1. YAgAuSi2 (I-4m2, tetragonal): DFT-r2SCAN field gradient Vzz (Au) -10.8 ×10²¹ V/m², field gradient's asymmetry (Au) 0.00
2. Hg3S2F2 (I2_13, cubic): DFT-r2SCAN field gradient Vzz (Hg) -54.0 ×10²¹ V/m², field gradient's asymmetry (Hg) 0.32, quadrupole coupling size (Hg) 505 MHz, highest NQR line (Hg) 257 MHz
3. TbPt2Si2 (I4/mmm): DFT-r2SCAN field gradient Vzz (Pt) -3.78 ×10²¹ V/m², field gradient's asymmetry (Pt) 0.00, field gradient Vzz (Si) 0.29 ×10²¹ V/m²
4. CrNiIr2 (Pmmm, orthorhombic): DFT-r2SCAN field gradient Vzz (Ir) 8.11 ×10²¹ V/m², field gradient's asymmetry (Ir) 0.01, quadrupole coupling size (Ir) 160 MHz, highest NQR line (Ir) 80.0 MHz
5. LaCo2Zn9 (I4_1/amd, tetragonal): DFT-r2SCAN field gradient Vzz (La) 1.10 ×10²¹ V/m², field gradient's asymmetry (La) 0.00, quadrupole coupling size (La) 5.50 MHz, highest NQR line (La) 1.18 MHz, field gradient Vzz (Co) 5.78 ×10²¹ V/m², field gradient's asymmetry (Co) 0.43
6. LaNiAuGe2 (P4/nmm): DFT-r2SCAN field gradient Vzz (Au) -10.5 ×10²¹ V/m², field gradient's asymmetry (Au) 0.00, quadrupole coupling size (Au) 139 MHz, highest NQR line (Au) 69.6 MHz
7. Y5Pt2Au2 (Cmce, orthorhombic): DFT-r2SCAN field gradient Vzz (Pt) -14.6 ×10²¹ V/m², field gradient's asymmetry (Pt) 1, field gradient Vzz (Au) -16.5 ×10²¹ V/m², field gradient's asymmetry (Au) 0.22, quadrupole coupling size (Au) 218 MHz, highest NQR line (Au) 110 MHz
8. Sr3CuIrO6 (C2/c, monoclinic): DFT-r2SCAN field gradient Vzz (Ir) -28.9 ×10²¹ V/m², field gradient's asymmetry (Ir) 0.55
9. SrCaIr2Si2 (P4mm): DFT-r2SCAN field gradient Vzz (Ir) 6.50 ×10²¹ V/m², field gradient's asymmetry (Ir) 0.36, quadrupole coupling size (Ir) 128 MHz, highest NQR line (Ir) 65.5 MHz
10. AgIrTeO6 (P-31c): DFT-r2SCAN field gradient Vzz (Ag) 0.042 ×10²¹ V/m², field gradient's asymmetry (Ag) 0.53, field gradient Vzz (Ir) -16.3 ×10²¹ V/m², field gradient's asymmetry (Ir) 0.01, quadrupole coupling size (Ir) 321 MHz, highest NQR line (Ir) 160 MHz
11. Ba2AuBi2 (C2/m, monoclinic): r2SCAN+rVV10 field gradient Vzz (Au) 33.8 ×10²¹ V/m², field gradient's asymmetry (Au) 0.40, quadrupole coupling size (Au) 447 MHz, highest NQR line (Au) 229 MHz
12. Pd7AuP2 (I4/mmm, tetragonal): DFT-r2SCAN field gradient Vzz (Au) 2.31 ×10²¹ V/m², field gradient's asymmetry (Au) 0.00, quadrupole coupling size (Au) 30.5 MHz, highest NQR line (Au) 15.3 MHz